LDA gives MgTiIr2 in No. 225 a ΔE_f of -0.77 eV/atom.